{"compound": "initially bare β-Si3N4(10-10), after adsorbing 3.0 HCl per nm²", "system": "1.32 nm² cell", "method": "r2SCAN+rVV10", "remark": "a rebuilt layer, which a real surface needn't reach", "vacuum level shift relative to the unmodified surface, referenced to the electrostatic potential deep in the slab [eV]": -0.44}
{"compound": "cation-codoped polar orthorhombic HfO2 containing Lu (3.12% of cation sites) and Nb (3.12% of cation sites)", "system": "stress-free, one quasi-random Hf30LuNbO64 cell", "method": "PBEsol", "remark": "not checked against measurements", "calculated E_gap (counting any defect levels) [eV]": 3.11}
{"compound": "amorphous Ti20Si80", "system": "melt-quenched, atoms at rest", "method": "PBEsol + Kubo-Greenwood", "remark": "the same calculation in r2SCAN missed its lab check on glasses; such Si-rich glasses come out far too low; a learned potential made the glass", "ρ_res [uOhm cm]": 137}
{"compound": "the gas-phase ion-pair formation e⁻ + B(CF3)Cl2 → BCl2⁺ + CF3⁻ + e⁻", "method": "r2SCAN-D4//ωB97X-D3(BJ)", "remark": "not checked against measurements", "0 K thermochemical threshold energy [eV]": 9.90}
{"compound": "GaInO4Zn", "space_group": "#160", "system": "Al_In, ordered model, neutral, 1e20 defects/cm³", "method": "HSE06 (partly with r2SCAN force constants) + T-matrix and Boltzmann transport", "remark": "the same calculation in r2SCAN missed its lab check; the real, disordered material conducts heat much less well", "mean phonon-defect scattering rate at 0.5 THz (force-constant perturbation only) [ns⁻¹]": 0.0036, "mean phonon-defect scattering rate at 1 THz (force-constant perturbation only) [ns⁻¹]": 0.054, "mean phonon-defect scattering rate at 1.5 THz (force-constant perturbation only) [ns⁻¹]": 0.26, "mean phonon-defect scattering rate at 2 THz (force-constant perturbation only) [ns⁻¹]": 0.79, "mean phonon-defect scattering rate at 3 THz (force-constant perturbation only) [ns⁻¹]": 19, "mean phonon-defect scattering rate at 4 THz (force-constant perturbation only) [ns⁻¹]": 13}
{"compound": "single gas-phase pair of neutral V and I atoms", "system": "lowest electronic state found, relative to the separate atoms", "method": "scalar-relativistic CCSD(T)", "remark": "not checked against measurements", "interatomic potential energy U(r) at r = 0.4 Å [eV]": 3720.1, "interatomic potential energy U(r) at r = 0.45 Å [eV]": 2705.8, "interatomic potential energy U(r) at r = 0.5 Å [eV]": 1992.1, "interatomic potential energy U(r) at r = 0.6 Å [eV]": 1091.0, "interatomic potential energy U(r) at r = 0.7 Å [eV]": 641.7, "interatomic potential energy U(r) at r = 0.8 Å [eV]": 405.2}
{"compound": "amorphous Ga-Zn oxide (Ga:Zn = 1:5)", "system": "O atom (neighbours Zn at 1.91 Å (which has 4 O), Ga at 1.94 Å (4 O), Zn at 1.95 Å (4 O), Zn at 2.00 Å (3 O); 2.83 Å from the defect) at an O vacancy holding one H (charge +1; as H on metal; the missing O was bonded to 4 Zn; nearest metals Zn at 1.8 Å, Zn at 1.9 Å, Zn at 1.9 Å, Zn at 2.7 Å and Ga at 3.8 Å)", "method": "r2SCAN", "remark": "such values missed their lab check; a learned potential made the glass; the sign means little, as η is near 1", "¹⁷O quadrupolar coupling constant C_Q [MHz]": -2.05, "asymmetry η_Q of the quadrupole coupling tensor": 0.97}
{"compound": "Cu(331) surface vacancy (fcc)", "system": "ideal cut", "method": "r2SCAN", "remark": "not checked against measurements", "effective attempt frequency ν* (Vineyard) for migration across [-110] [THz]": 290, "absolute value of the imaginary vibrational frequency at the transition state, across [-110] [THz]": 1.9}
{"compound": "Ge(100)-(2×1)-H phase with all dimers doubly occupied as H–Ge–Ge–H", "system": "band of the Hf-N stretch of N bonded to two C and Hf (mixed with the rock of CH3 bonded to C; the higher in wavenumber of 2 such; one mode per cell) at the reacting site after the step Ge-H* + Hf(NEtMe)4 → Ge-Hf(NEtMe)3* + HNEtMe, 1.3 nm² cell", "method": "r2SCAN+rVV10", "remark": "the product may have lower forms", "vibrational frequency in the harmonic approximation [cm-1]": 581, "harmonic wavenumber ν̃ of the deuterated analogue (D instead of H) [cm-1]": 503}
{"compound": "the gas-phase dissociative ionization e⁻ + SiF(NMe2) → SiF⁺ + NMe2 + 2 e⁻", "method": "ωB97M-V//ωB97X-D3(BJ)", "remark": "not checked against measurements", "0 K thermochemical threshold energy [eV]": 11.37}
{"compound": "pristine (100) surface of TiN", "system": "tetrakis(dimethylamido)molybdenum adsorbed on a full inhibitor layer of acetic acid (bound by AcOH → C2H3O2* + ½ H2; 5.6 per nm²), less one molecule per cell,, 1.78 nm² cell, gas at 10 Pa", "method": "transition-state theory on r2SCAN+rVV10", "remark": "not checked against measurements; its electronic state is in doubt; with estimated vibrations", "log₁₀ of the equilibrium fractional surface coverage of the undissociated molecule at 250 °C, reactions excluded": -5.4}
{"compound": "a single Cu adatom on two layers of pseudomorphic Cu on Ir(111)", "method": "transition-state theory on r2SCAN+rVV10", "remark": "not checked against measurements; the program warned about an electronic state; the added element's arrangement is assumed; the prefactor is assumed, and may be tenfold off", "k_ex per path, adatom ↔ surface atom (T = 25 °C) [s⁻¹]": 280000, "k_ex per path, adatom ↔ surface atom (T = 100 °C) [s⁻¹]": 6.7e+06, "k_ex per path, adatom ↔ surface atom (T = 250 °C) [s⁻¹]": 2.6e+08, "k_ex per path, adatom ↔ surface atom (T = 400 °C) [s⁻¹]": 2e+09}